First-principles data

[HSE06] orthorhombic ZnMg2O3 (No. 36): cell volume per atom = 11.8 Å^3/atom
[r2SCAN+U] tetragonal V2MnK2O7 (No. 113): cell volume per atom = 17.1 Å^3/atom